{"formula": "Ca2Pt4Ga3", "sg": "Cmce, no. 64", "xc": "r2SCAN", "cell volume per atom [Å3/atom]": 18}
{"formula": "K2ZrGe2O6", "sg": "C2/m, no. 12", "xc": "r2SCAN", "cell volume per atom [Å3/atom]": 15}